{"formula": "InGaZnO4", "sg": "P2/m", "case": "Si on Ga's site next to a vacancy of Zn, Ga and Zn ordered in rows, charge 0, spin 1/2, about C1 symmetry, nucleus: In with 6 O at 2.10 to 2.28 Å, 4.59 Å from the atom with the most spin", "xc": "DD-PBE0 on HSE06 geometries", "remark": "this charge is never the stable one; the isotropic part lacks core polarization", "Fermi contact hyperfine parameter a of ¹¹⁵In [MHz]": -13.2, "¹¹⁵In anisotropic HF coupling A_aniso (A∥ = A_iso + 2A_aniso) [MHz]": 0.43}
{"formula": "cubic In2O3", "case": "substitutional Zn on the In site, charge +1, spin 1, on the In site with 6 O at a mean 2.19 Å, about C2 symmetry, nucleus: In with 6 O at 2.11 to 2.25 Å, 4.36 Å from the atom with the most spin, mean of 2 alike", "xc": "DFT-HSE06", "remark": "a lower, rearranged state exists; the isotropic part lacks core polarization", "Fermi contact hyperfine parameter a of ¹¹⁵In [MHz]": -13.6, "¹¹⁵In anisotropic HF coupling A_aniso (A∥ = A_iso + 2A_aniso) [MHz]": 0.42}